crystal & system & method & E$_{ZPE}$ [eV] \\
\hline
gaseous Mg(NEt2)(OH)⁺ & doublet, cation of: (diethylamido)(hydroxo)magnesium & ωB97X-D3(BJ) & 4.082 \\